First-principles data

Within rev-vdW-DF2, Au2GeO3 [P21/m] is found to have a formation energy from the elements of -0.8 eV per atom.

Within r2SCAN, Ti4CoS8 [C2/m] is found to have a magnetic moment of 0.1 μB per atom.

Within HSE06, CuNbO3 [P2_1/c] is found to have an E_onset (α = 10 μm⁻¹) of 2.299 eV, an optical reflectance for 589 nm light of 28.98 %, a n(589 nm) of 3.329, an optical extinction coefficient at a wavelength of 589 nm of 0.095, a n(193 nm) of 2.595 and an optical extinction coefficient at a wavelength of 193 nm of 1.145.

LaYScGaC [Pmmm] (ε_biax = +1.6% in the (001) plane) was studied in r2SCAN, where its volume per atom equals 23 A^3/atom.

Within r²SCAN+D3(BJ), TiSn2S2Te2Se2 [C2/m] (biaxially strained by -3% in the (100) plane, cell otherwise fixed) is found to have a near-Fermi-level density of states (DOS, window half-width ≈ 0.2 eV) of 0.255 states/eV per atom, a strain energy of 15.60 meV per atom and a mean biaxial stress (tension positive) of -3.233 GPa.

post-perovskite CaPtO3 ([100], [010] shear strain component = +1.5%) was studied in LDA (remark: doubtful), where its orientationally averaged effective hole mass (harmonic average) equals 1.929 m_0.

Within PBEsol, ordered Sr0.5Ca0.5PdAl2Si [C2] (ε_biax = +2.4% in the (100) plane) is found to have a near-Fermi-level density of states (DOS, window half-width ≈ 0.2 eV) of 0.286 states/eV per atom and a mean biaxial stress (tension positive) of 3.410 GPa.

U3Si [I4/mcm] was studied in MACE-MPA-0 (machine-learned potential), where its formation energy from the elements equals -0.2 eV per atom. Measurements on it find a formation enthalpy of -22 kcal/mol (298 K).

Ag2CuSn [P3m1] was studied in LDA (remark: doubtful), where its Fermi velocity averaged over the Fermi surface equals 9.277 10⁵ m/s.

LaFeCo [Imma] (at the lattice parameters of ScFeCo) was studied in r2SCAN, where its average nearest-neighbour interatomic distance equals 2.575 Å and its ⟨d⟩ from the La site to its 16 NNs equals 2.931 Å.

Cs2MgSnS4 [I-42m] was studied in r2SCAN, where its formation energy from the elements equals -1.2 eV per atom.

ordered Rb0.5K0.5HSO3 [P1] was studied in PBEsol, where its theoretical bandgap energy equals 4.8 eV.

Within HSE06, Li2PtF6 [Fm-3m] is found to have a formation energy from the elements of -2.0 eV per atom.

Pd2Ni [P-3m1] was studied in r²SCAN+rVV10, where its volume per atom equals 14 A^3/atom.

ZrMn2Zn3 [P4/mmm] was studied in rVV10+SOC, where its magnetic moment equals 0.0 μB per atom.

Within AM05, ordered Mg0.5Hg0.5S [Pmc2_1] is found to have an orientationally averaged effective hole mass (harmonic average) of 0.493 m_0.

Within r2SCAN, epsilon-Bi2O3 (-1% uniaxial strain parallel to [100]) is found to have a longest Bi–neighbour distance in the first coordination sphere of 2.562 Å.

Within SCAN, TaB3 [R-3m] (remark: doubtful: it includes the strain energy of another functional's geometry) is found to have a formation energy from the elements of -0.5 eV per atom.

ordered Cd0.625Hg0.375Se0.75Te0.25 [R3m] (+0.75% uniaxial strain parallel to [1-100]) was studied in PBEsol, where its volume per atom equals 30 A^3/atom.

Ti4O5 [I4/m] (-1% biaxial strain in the (100) plane) was studied in PBEsol+DMFT, where its maximum PM-phase persistent d-shell moment equals 0.178 μB, its maximum instantaneous local moment of a d shell equals 1.433 μB and its quasiparticle mass renormalisation equals 1.336.

Within PET-OMat-S (machine-learned potential), Mn5Al [Cmmm] is found to have a G_Hill of 75.99 GPa, a VRH-averaged elastic modulus E of 191.3 GPa, a ν_H of 0.259, a polycrystalline longitudinal elastic wave velocity v_l of 5.648 km s⁻¹, a transverse sound velocity v_t of the polycrystalline aggregate of 3.222 km s⁻¹ and a Θ_D (elastic) of 473.6 K.

NaAc2FeO6 [Fm-3m] was studied in HSE06 (remark: not the ground state; doubtful: it includes the strain energy of another functional's geometry), where its formation energy from the elements equals -2.4 eV per atom.

MoWGe4 [Cmmm] (at 12 GPa) was studied in r2SCAN, where its volume per atom equals 14 A^3/atom.

VPt4Si5 [P3m1] was studied in PET-OMat-S (machine-learned potential), where its formation energy from the elements equals -0.5 eV per atom.